Simulation summary

Within HSE06 at r²SCAN's lattice, the vacancy-C pair (Vac_{B}–C_{N}) in cubic BN (F4̄3m, cubic) (net charge -1, approximate point group C3v) is found to have a mean C–B distance (defect C to 3 B neighbours) of 1.556 Å.